Simulation summary

Q: What does B3LYP-D4/C-PCM with 12 explicit outer waters give for aqueous [Ti(NH3)(H2O)5]³⁺ (octahedral, doublet)?
A: The avg. d(Ti–NH3) is 2.179 Å, the average Ti–OH₂ bond length is 2.066 Å, the H-bond count with outer waters (solute as donor) is 10 and the H-bond count with outer waters (solute as acceptor) is 1.